| Crystal | Space group | Method | Remark | Result |
|---|---|---|---|---|
| Ba2Cu3RhF12 | R-3m | r²SCAN+U | - | nearest-neighbour bond length d(Cu–F) 1.93 Å; nearest-neighbour bond length d(Rh–F) 1.97 Å; nearest-neighbour bond length d(Ba–F) 2.74 Å |
| W2OF8 | P1 | r²SCAN+U+rVV10 shifted to the HSE06 gap | - | index of refraction at 33° to the b-axis for a wavelength of 589 nm 1.71; index of refraction at 589 nm along a principal axis tilted 35° from a 1.81; refractive index n for 589 nm light polarised at 21° to the c axis 2.39 |
| CaHgSi | Cmcm | r²SCAN | - | formation energy per atom -0.47 eV atom⁻¹ |
| YPt6Sn | P4/mmm | r²SCAN | metallic, and in good metals electrons carry most of the heat | bulk-to-shear modulus ratio 3.03; speed of longitudinal sound waves 4.13 km s⁻¹; S-wave velocity V_S 1.98 km s⁻¹; mean sound speed 2.22 km s⁻¹; Debye temperature T_D 259 K; κ_L,min 0.69 W m-1 K-1 |